Simulation summary

4H-SiC [P63mc], Mg on Si's site, 4H polytype, charge 0, spin 1, on the quasi-cubic site of Si, about Cs symmetry, nucleus: C with 4 Si at 1.88 to 1.90 Å, 5.47 Å from the atom with the most spin, mean of 2 alike by DD-PBE0 on HSE06 geometries => isotropic ¹³C hyperfine coupling constant 3.83 MHz, b(¹³C) (where A∥ = a + 2b) 4.55 MHz, N↑ − N↓ in the atom's Voronoi cell 0.081 electrons